DFT results

| formula | symmetry | system | method | remark | specific surface energy [J m⁻²] |
|---|---|---|---|---|---|
| In4NPAs2(010) surface | Cm, #8 | 10.3 Å thick film | r2SCAN | doubtful: it includes the strain energy of another functional's geometry | 0.54 |